Computed values

We ran PET-OMAD-S (machine-learned potential) on ZrTiWSi6 (P2) and found that its compression modulus is 156 GPa.